Calculated properties

Compound; Symmetry; Case; Theory; Remark; Surface energy [J/m2]; experiment
C38-type AlGeMn(100) surface; -; 9.6 Å film; rVV10; doubtful: it includes the strain energy of another functional's geometry; 1.47; -
rhombohedral ordered Ga0.2Al0.8Sb(11-20) surface; R3m, rhombohedral; 6.5 Å film; PBEsol; -; 0.64; -
tetragonal TaTe4(110) surface; P4/mcc, tetragonal; 14.1 Å film; PBE; -; 0.17; -
cuprite (Cu2O); -; (111) face, 7.3 Å film; LDA+U; doubtful: it includes the strain energy of another functional's geometry; 1.18; -
tetragonal Ge2Hf3(100) surface; P4/mbm, tetragonal; 3.5 Å film; r2SCAN; doubtful: it includes the strain energy of another functional's geometry; 2.32; -
tetragonal AgCo3(100) surface; I4/mmm, tetragonal; 3.7 Å film; PBE; -; 1.39; -
orthorhombic ordered Hf0.5Ti0.5Si2(110) surface; F222, orthorhombic; 6.3 Å film; PBEsol; -; 2.35; -
orthorhombic CaI2(001) surface; Pnnm, orthorhombic; 9.1 Å film; LDA; -; 0.36; -
CrFeCoZn; F-43m; (110) surface, 8.2 Å film; PBEsol; doubtful; 2.00; -
rhombohedral C2TaV(10-10) surface; R-3m, rhombohedral; 3.5 Å film; LDA; doubtful: it includes the strain energy of another functional's geometry; 3.41; -
rhombohedral K4P2Zn(11-20) surface; R-3m, rhombohedral; 11.3 Å film; PBE; -; 0.29; -
tetragonal InSe2Tl(101) surface; I4/mcm, tetragonal; 5.1 Å film; PBEsol; doubtful: it includes the strain energy of another functional's geometry; 0.25; -
orthorhombic O5Ta2(010) surface; Cmmm, orthorhombic; 12.9 Å film; LDA; -; 0.91; -
Pt; Fm-3m; (111) surface, 20.5 Å film; PET-OMAD-S (machine-learned potential); -; 1.59; Pt (Fm-3m): mean surface energy 2.28 J/m² (solid at melting point)
tetragonal ordered Zr0.5Ti0.5O2(100) surface; I-4m2, tetragonal; 5.8 Å film; PET-OMat-S (machine-learned potential); -; 0.69; -
CuPt-ordered Ga2PAs; R3m; (11-20) surface, 5.9 Å film; PET-OMat-S (machine-learned potential); -; 0.66; -
orthorhombic BaCuO3Sr(010) surface; Imm2, orthorhombic; 6.0 Å film; SevenNet-0 (machine-learned potential); -; 0.75; -
tetragonal AsNb(100) surface; I4_1md, tetragonal; 3.5 Å film; PBE; -; 1.70; -
trigonal Hg2MgS2Se(11-20) surface; P3m1, trigonal; 6.3 Å film; PBEsol; -; 0.35; -
tetragonal CuO(101) surface; P4_2/mmc, tetragonal; 10.1 Å film; vdW-DF2; doubtful: it includes the strain energy of another functional's geometry; 0.73; -
In2PSb; P3m1; (11-20) surface, 6.7 Å film; WC; doubtful: it includes the strain energy of another functional's geometry; 0.46; -
FeSi-type RuSi; P213; (001) surface, 7.0 Å film; PBE+D2; doubtful: it includes the strain energy of another functional's geometry; 2.78; -
cubic IrSn2(110) surface; Fm-3m, cubic; 11.2 Å film; PET-OMAD-S (machine-learned potential); -; 0.99; -
hexagonal Ca3SSe2(11-20) surface; P-6m2, hexagonal; 10.2 Å film; r2SCAN+rVV10; doubtful: it includes the strain energy of another functional's geometry; 0.94; -
monoclinic CdHf4Pd(100) surface; C2/m, monoclinic; 5.9 Å film; PBE; -; 2.65; -
orthorhombic In(001) surface; Cmce, orthorhombic; 10.1 Å film; MACE-MPA-0 (machine-learned potential); -; 0.29; In (I4/mmm): mean surface energy 0.63 J/m² (generally measured just below melting point)
YScInN3; C2/m; (100) surface, 14.7 Å film; PET-OMat-S (machine-learned potential); -; 2.14; -
tetragonal As2HfNi4(001) surface; P4_2/mnm, tetragonal; 9.4 Å film; r2SCAN+rVV10; doubtful: it includes the strain energy of another functional's geometry; 2.00; -
monoclinic AlCu3In2O6(010) surface; C2/m, monoclinic; 4.8 Å film; MACE-MPA-0 (machine-learned potential); -; 1.04; -
rhombohedral PtRh(10-10) surface; R-3m, rhombohedral; 4.7 Å film; PBE; doubtful: it includes the strain energy of another functional's geometry; 1.97; -
orthorhombic O4SnTi(100) surface; Pmn2_1, orthorhombic; 7.7 Å film; PBEsol+U; doubtful: it includes the strain energy of another functional's geometry; 1.94; -
tetragonal BiBrO4Sc2(101) surface; P4/mmm, tetragonal; 3.6 Å film; PBE; -; 0.54; -